PET-MAD-S 1.6 (machine-learned potential) predicts that BrCa4IP2 (space group #166) has a polycrystalline shear modulus in the Voigt-Reuss-Hill approximation of 22.18 GPa, a Hill-averaged Young's modulus of 55.27 GPa, a C11 of 70.28 GPa, a C12 of 21.80 GPa, a C13 of 21.45 GPa and a C33 of 58.07 GPa.
EAM (force field) predicts that FeNi8Cu2 (space group C2/m) has a polycrystalline shear modulus in the Voigt-Reuss-Hill approximation of 76.74 GPa, a Hill-averaged Young's modulus of 198.8 GPa, a Hill-averaged Poisson ratio of 0.296, a polycrystalline longitudinal sound velocity of 5.467 km s⁻¹, an aggregate shear-wave velocity VS of 2.945 km s⁻¹ and a Debye temperature (elastic) of 438.4 K.
DFT (PBEsol) predicts that Cd2O4Pt (space group #65) (using the Ca2PtO4 cell parameters) has a polycrystalline shear modulus in the Voigt-Reuss-Hill approximation of 43.37 GPa, a Hill-averaged Young's modulus of 115.0 GPa, a Hill-averaged Poisson ratio of 0.326, a polycrystalline longitudinal sound velocity of 4.569 km s⁻¹ and an aggregate shear-wave velocity VS of 2.324 km s⁻¹.
DFT (PBEsol) gives CsTlIn2Cl4 (space group P2/m) (on the lattice of RbTlIn2Cl4) a polycrystalline shear modulus in the Voigt-Reuss-Hill approximation of 6.54 GPa, a Hill-averaged Young's modulus of 18.11 GPa, a Hill-averaged Poisson ratio of 0.384, a polycrystalline longitudinal sound velocity of 2.754 km s⁻¹ and an aggregate shear-wave velocity VS of 1.195 km s⁻¹.
PET-MAD-S 1.6+D3(BJ) (machine-learned potential) gives Cd3HgSe2Te2 (space group #156) a polycrystalline shear modulus in the Voigt-Reuss-Hill approximation of 13.70 GPa, a Hill-averaged Young's modulus of 37.26 GPa, a C11 of 63.54 GPa, a C12 of 36.81 GPa, a C13 of 31.10 GPa and a C33 of 73.94 GPa.
MACE-MPA-0 (machine-learned potential) gives CrMo2NPt (space group #123) a polycrystalline shear modulus in the Voigt-Reuss-Hill approximation of 113.2 GPa, a Hill-averaged Young's modulus of 299.2 GPa, a C11 of 539.8 GPa, a C12 of 163.9 GPa, a C13 of 179.5 GPa and a C33 of 406.9 GPa.
MACE-MPA-0 (machine-learned potential) gives ilmenite-type O3SnZn a polycrystalline shear modulus in the Voigt-Reuss-Hill approximation of 38.28 GPa, a Hill-averaged Young's modulus of 105.9 GPa, a C11 of 265.6 GPa, a C12 of 136.2 GPa, a C13 of 89.16 GPa and a C33 of 217.5 GPa.
r2SCAN meta-GGA predicts that As5B2Ga4Sb (space group #156) has a polycrystalline shear modulus in the Voigt-Reuss-Hill approximation of 50.73 GPa, a Hill-averaged Young's modulus of 125.2 GPa, a C11 of 144.3 GPa, a C12 of 44.78 GPa, a C13 of 35.65 GPa and a C33 of 189.9 GPa.
DFT (PBEsol) predicts that As4Ni2Pd2TiZr2 (space group #6) has a polycrystalline shear modulus in the Voigt-Reuss-Hill approximation of 67.76 GPa, a Hill-averaged Young's modulus of 176.2 GPa, a Hill-averaged Poisson ratio of 0.300, a polycrystalline longitudinal sound velocity of 5.449 km s⁻¹, an aggregate shear-wave velocity VS of 2.910 km s⁻¹ and a Debye temperature (elastic) of 382.3 K.
PET-OMat-S (machine-learned potential) gives Ag2Au (space group #164) a polycrystalline shear modulus in the Voigt-Reuss-Hill approximation of 20.03 GPa, a Hill-averaged Young's modulus of 56.36 GPa, a C11 of 131.6 GPa, a C12 of 87.81 GPa, a C13 of 80.53 GPa and a C33 of 146.4 GPa.
MACE-MPA-0 (machine-learned potential) gives N4WZn3 (space group #121) a polycrystalline shear modulus in the Voigt-Reuss-Hill approximation of 59.00 GPa, a Hill-averaged Young's modulus of 154.6 GPa, a C11 of 186.2 GPa, a C12 of 108.6 GPa, a C13 of 112.4 GPa and a C33 of 184.7 GPa.
HISS gives ILaNiO6 (space group #149) a polycrystalline shear modulus in the Voigt-Reuss-Hill approximation of 59.24 GPa, a Hill-averaged Young's modulus of 156.1 GPa, a C11 of 239.2 GPa, a C12 of 118.1 GPa, a C13 of 96.71 GPa and a C33 of 193.2 GPa.
MACE-MPA-0 (machine-learned potential) gives CrIr3La2P4 (space group #115) a polycrystalline shear modulus in the Voigt-Reuss-Hill approximation of 58.81 GPa, a Hill-averaged Young's modulus of 153.6 GPa, a C11 of 218.6 GPa, a C12 of 76.55 GPa, a C13 of 96.25 GPa and a C33 of 212.3 GPa.
PET-OMat-S (machine-learned potential) gives CoGa3Zr4 (space group #25) a polycrystalline shear modulus in the Voigt-Reuss-Hill approximation of 48.21 GPa, a Hill-averaged Young's modulus of 127.1 GPa, a Hill-averaged Poisson ratio of 0.319, a polycrystalline longitudinal sound velocity of 5.072 km s⁻¹, an aggregate shear-wave velocity VS of 2.618 km s⁻¹ and a Debye temperature (elastic) of 328.9 K.
EAM (force field) predicts that NiPt2Ta (space group #59) has a polycrystalline shear modulus in the Voigt-Reuss-Hill approximation of 49.77 GPa, a Hill-averaged Young's modulus of 138.1 GPa, a Hill-averaged Poisson ratio of 0.387, a polycrystalline longitudinal sound velocity of 3.878 km s⁻¹, an aggregate shear-wave velocity VS of 1.665 km s⁻¹ and a Debye temperature (elastic) of 229.4 K.
SevenNet-0 (machine-learned potential) predicts that BiCa2Cu2Sb (space group #115) has a polycrystalline shear modulus in the Voigt-Reuss-Hill approximation of 17.30 GPa, a Hill-averaged Young's modulus of 46.29 GPa, a C11 of 70.19 GPa, a C12 of 40.46 GPa, a C13 of 32.85 GPa and a C33 of 76.10 GPa.
PET-OMat-S (machine-learned potential) predicts that zinc-blende GeSi (space group #216) has a polycrystalline shear modulus in the Voigt-Reuss-Hill approximation of 53.24 GPa, a Hill-averaged Young's modulus of 128.3 GPa, a C11 of 125.0 GPa, a C12 of 46.09 GPa, a C44 of 65.08 GPa and a Hill-averaged Poisson ratio of 0.205.
PET-MAD-S 1.6+D3(BJ) (machine-learned potential) gives C5H5I3GaN (space group #14) (using the C5H5Br3GaN cell parameters) a polycrystalline shear modulus in the Voigt-Reuss-Hill approximation of 7.87 GPa, a Hill-averaged Young's modulus of 21.03 GPa and a Hill-averaged Poisson ratio of 0.336.
PET-OMat-S (machine-learned potential) gives Co4Fe4Ge3Si (space group #9) a polycrystalline shear modulus in the Voigt-Reuss-Hill approximation of 56.85 GPa, a Hill-averaged Young's modulus of 152.0 GPa, a highest phonon frequency at q = 0 for the cell used in the calculation of 360.5 1/cm, an energy relative to the Pm ordering of -1.338 meV/atom, a Hill-averaged Poisson ratio of 0.337 and a polycrystalline longitudinal sound velocity of 5.258 km s⁻¹.
PET-MAD-S 1.6 (machine-learned potential) predicts that MoN6TaW4 (space group #187) has a polycrystalline shear modulus in the Voigt-Reuss-Hill approximation of 121.2 GPa, a Hill-averaged Young's modulus of 322.0 GPa, a C11 of 497.5 GPa, a C12 of 188.6 GPa, a C13 of 216.8 GPa and a C33 of 580.8 GPa.
SevenNet-0 (machine-learned potential) gives V3CdN2 (space group P63/mmc) a polycrystalline shear modulus in the Voigt-Reuss-Hill approximation of 16.33 GPa, a Hill-averaged Young's modulus of 47.05 GPa, a C11 of 167.4 GPa, a C12 of 139.1 GPa, a C13 of 106.3 GPa and a C33 of 156.6 GPa.
PET-MAD-S 1.6 (machine-learned potential) predicts that Re4TaW2 (space group #107) has a polycrystalline shear modulus in the Voigt-Reuss-Hill approximation of 88.65 GPa, a Hill-averaged Young's modulus of 236.9 GPa, a C11 of 331.8 GPa, a C12 of 199.5 GPa, a C13 of 201.3 GPa and a C33 of 305.5 GPa.
PET-MAD-S 1.6 (machine-learned potential) predicts that TlNa2Bi (space group Pmmn) has a polycrystalline shear modulus in the Voigt-Reuss-Hill approximation of 11.84 GPa, a Hill-averaged Young's modulus of 29.73 GPa, a Hill-averaged Poisson ratio of 0.256, a polycrystalline longitudinal sound velocity of 2.314 km s⁻¹, an aggregate shear-wave velocity VS of 1.326 km s⁻¹ and a Debye temperature (elastic) of 143.9 K.
PET-OMAD-S (machine-learned potential) gives KS2Sn (space group #166) a polycrystalline shear modulus in the Voigt-Reuss-Hill approximation of 16.13 GPa, a Hill-averaged Young's modulus of 42.56 GPa, a C11 of 56.98 GPa, a C12 of 29.26 GPa, a C13 of 28.86 GPa and a C33 of 65.42 GPa.